Calculated properties

Task: estimate the optB88-vdW//r2SCAN+rVV10 result for the reaction [C4H9S]* + Mo(MeCp)(CO)2(NO) → MeCp* + [C4H9S]Mo(CO)2(NO) (Mo(MeCp)(CO)2(NO) = dicarbonyl(methylcyclopentadienyl)(nitrosyl)molybdenum) at a full inhibitor layer of butanethiol (bound by BuSH → C4H9S* + ½ H2; 6.1 per nm²) on clean (110) surface of tungsten (1.48 nm² cell) (remark: not checked against measurements; a structure isn't fully relaxed; an inhibitor lifts off the surface, over an unknown barrier; includes a rearrangement of the surface; other bonds change too; the top may be a constrained point on the way into the layer).
Answer: transition-state energy (relative to the separated reactants) 4.78 eV

Q: What does r2SCAN+rVV10 give for the reaction [C3H2N2]H* + Ru(EtCp)2 → [C3H2N2]Ru(EtCp)* + EtCpH (Ru(EtCp)2 = bis(ethylcyclopentadienyl)ruthenium) at a full inhibitor layer of imidazole (bound by imidazole → C3H3N2* + ½ H2; 6.1 per nm²), less one molecule per cell, on bare Cu(111) (1.48 nm² cell) (remark: not checked against measurements; a higher saddle may lie on the way; a spectator ligand has slipped on or left its metal; an unconfirmed saddle)?
A: The transition-state energy (relative to the separated reactants) is 3.02 eV and the activation barrier (from the adsorbed state) is 3.81 eV.

Q: What does optB88-vdW//r2SCAN+rVV10 give for the reaction O-H* + LaCp3 → O-La(C5H5)2* + CpH (LaCp3 = tris(cyclopentadienyl)lanthanum) at a full inhibitor layer of (dimethylamino)trimethylsilane (bound by SiMe3(NMe2) + H* → SiC3H9* + C2H7N; 2.5 per nm²) on non-crystalline HfO2 with 6.7 surface OH groups per square nanometer (1.19 nm² cell) (remark: not checked against measurements; one patch of a glass that a learned potential made)?
A: The transition-state energy (relative to the separated reactants) is 0.74 eV, the activation barrier (from the adsorbed state) is 2.11 eV, the shift of the transition-state energy by the inhibitor (inhibited less uninhibited surface, each at its best site) is 2.05 eV, the reaction energy (from the separated reactants to the adsorbed products) is 0.29 eV and the reaction energy (from the separated reactants to the separated products) is -0.41 eV.

Q: What does optB88-vdW//r2SCAN+rVV10 give for the reaction Ru(tmm)(CO)3 → Ru(tmm)(CO)2* + CO* (Ru(tmm)(CO)3 = tricarbonyl(trimethylenemethane)ruthenium) at a full inhibitor layer of 1,2-ethanedithiol (bound by ethanedithiol → C2H5S2* + ½ H2; 3.4 per nm²), less one molecule per cell, on clean TiN (100) facet (1.78 nm² cell) (remark: not checked against measurements; from a constrained structure, not a true saddle; its electronic state is in doubt; the reference layer relaxed to a lower form; the top may be a constrained point on the way into the layer)?
A: The transition-state energy (relative to the separated reactants) is 0.20 eV, the activation barrier (from the adsorbed state) is 1.21 eV and the shift of the transition-state energy by the inhibitor (inhibited less uninhibited surface, each at its best site) is 0.78 eV.

Task: estimate the r2SCAN+rVV10 result for the reaction Hf(NMe2)4 → C8H23HfN4* + H* (by C-H scission; Hf(NMe2)4 = tetrakis(dimethylamido)hafnium) at a full inhibitor layer of octylphosphonic acid (bound by OctPO3H2 → PC8H18O3* + ½ H2; 5.7 per nm²), less one molecule per cell, on bare Ru(0001) (1.57 nm² cell) (remark: not checked against measurements; from a constrained structure, not a true saddle; the reference layer relaxed to a lower form).
Answer: transition-state energy (relative to the separated reactants) 5.54 eV, activation barrier (from the adsorbed state) 6.28 eV and shift of the transition-state energy by the inhibitor (inhibited less uninhibited surface, each at its best site) 9.12 eV